Simulation summary

## orthorhombic strontium zirconium trioxide (Pnma, orthorhombic), uniaxial [100] strain of +2.4%
DFT-HSE06 results
calculated lowest direct band-gap energy E_dir: 5.309 eV
energy difference ΔE with respect to the unstrained lattice: 5.391 meV per atom
longitudinal stress in uniaxial tension (+) or compression (−): 5.241 GPa

## orthorhombic CsInCuSe2 (Cmme, orthorhombic)
DFT-HSE06 results
calculated energy gap: 0.00 eV